Computed values

- Au2Lu5Te2 [Cmce, no. 64]: r2SCAN+rVV10 CIELAB lightness 72, a* value -2, b* 14, C*ab 14